DFT results

Within PW91, a free-standing 2D crystal of ordered MoSe0.5S1.5 (-1.6% uniaxial strain along a shortest lattice vector) is found to have an electron effective mass of 0.66 m0.
Cd5Te6Zn (No. 156) (+1.5% biaxial strain in the (11-20) plane) was studied in LDA (remark: doubtful), where its E_strain equals 3.076 meV/atom.